First-principles data

With PBEsol, we obtain for a hafnium-for-holmium substitution in HoBi2O4Cl (P4/mmm, no. 123) (1-in-4 replacement) a lattice constant a of 3.840 Å, a lattice constant c of 8.741 Å, a mean distance from the doped site to its 8 nearest neighbours of 2.236 Å and a change in volume per atom of -1.122 %. With r2SCAN+SOC, we obtain for a lead-for-tin substitution (4-fold site) in intermetallic La2Rh4GaSn3 (C222, no. 21) (1-in-9 replacement) a density of states within about 0.4 eV of the Fermi level of 0.660 states/eV per atom. Calculations on a 2D sheet of ordered PtS0.5Se1.5 (P21/m, no. 11) (number of layers: 2) with rMS-RPBEl yield an ionization potential of 5.12 eV. With r2SCAN, we obtain for an iron-for-cobalt substitution in zirconium niobium cobalt silicide (ZrNbCoSi2) (I-4m2, no. 119) (1-in-5 replacement) a density of states within about 0.4 eV of the Fermi level of 0.579 states/eV per atom, a spin polarisation near the Fermi level of -1.12 %, a net spin moment of the cell of 11.16 μB and a largest spin moment on one atom of 2.590 μB.